First-principles data

* half-Heusler TiPtGe [F-43m], Ru substituting for Ti, 1 in 8: PBEsol (remark: doubtful: the cell isn't fully relaxed) substitution energy E_sub 4.32 eV
* TiZrCN [R3m], O substituting for N, 1 in 7: BLYP (remark: doubtful: it includes the strain energy of another functional's geometry) substitution energy E_sub -1.90 eV
* Y3RhPd2Sn3 [P31m], Bi at the Sn position, substitution level 1/9: r²SCAN substitution energy E_sub 0.40 eV
* In3GaAs4 [Amm2], Ge at the Ga position, substitution level 1/4: HSE06 (remark: doubtful: it includes the strain energy of another functional's geometry) substitution energy E_sub 1.51 eV